First-principles data

crystal & space group & functional & remark & energy of mixing ΔE_mix (reference states: Pb₂Sn₂Se₃Te and Pb₂Sn₂S₃Te, both in space group Pmmm) [meV atom⁻¹] \\
\hline
Pb₂Sn₂SeS₂Te & Pmmm & optB86b-vdW & doubtful: the cell and its end members may not have kept one structure & 11.41 \\
Pb2Sn2Se2STe & Pmmm & MACE-MPA-0 (machine-learned potential) & doubtful: the cell and its end members may not have kept one structure & -5.133 \\